Calculated properties

r2SCAN predicts that GeCSi6 (Pm) (-1.5% biaxial strain in the (001) plane) has a calculated band-gap energy of 0.00 eV.
r2SCAN predicts that Ag2ZnPbS4 (I-42m) (+2.4% biaxial strain in the (100) plane) (remark: doubtful) has an electronic density of states near the Fermi level (within about 0.2 eV) of 0.178 states/eV per atom.
MACE-MPA-0+D3(BJ) (machine-learned potential) gives diopside (CaMgSi2O6) (C2/c) (+2% biaxial strain in the (001) plane, other dimensions held) an elastic strain energy of 7.172 meV atom⁻¹ and an average in-plane normal stress (+ tensile, − compressive) of 4.868 GPa.
PBE+U gives cubic Cs2RbGdCl6 (Fm-3m, No. 225) a cell volume per atom of 39.4 Å3/atom.
WC predicts that cubic MoGa (P2_13, No. 198) (remark: doubtful: it includes the strain energy of another functional's geometry) has a formation energy per atom of 0.07 eV/atom.
PBEsol gives MoNbN2 (P4/mmm) a lowest zone-centre optic mode frequency (negative when imaginary) of -346.2 cm-1.
r2SCAN predicts that rhombohedral IrCo3Si4 (R3, No. 146) (remark: without LO-TO splitting) has an ω_max(Γ) of 435 cm-1.
PBEsol predicts that a sheet of AsSbI6 has a ⟨dNN⟩ of 2.874 Å, a thickness between the outermost atoms of 3.414 Å, a cell parameter a of 7.278 Å and an average nearest-neighbor distance at the 6-coordinate As site of 2.855 Å.